Computed values

ScInSe3 (No. 156) by r²SCAN+rVV10 → volume 26.7 Å³ per atom